AlSiP (R3m); r2SCAN; rms displacement of Al along c at 298 K: 0.082 Å; root-mean-square displacement of aluminum perpendicular to the c axis at 298 K: 0.085 Å; rms displacement of Si along c at 298 K: 0.078 Å; root-mean-square displacement of silicon perpendicular to the c axis at 298 K: 0.079 Å; rms displacement of P along c at 298 K: 0.078 Å; root-mean-square displacement of phosphorus perpendicular to the c axis at 298 K: 0.080 Å